Calculations on acetone adsorbed on amorphous SiO2 with 4.1 Si-CH3 per nm² (adsorbed without dissociation, 0.69/nm²) with ωB97M-V//r²SCAN+rVV10 (remark: not checked against measurements; one small patch, and a learned potential made the glass; at best metastable, as a reacted form is lower in r2SCAN+rVV10) yield an adsorbate binding energy E<sub>b</sub> (more negative = stronger binding) of -0.56 eV.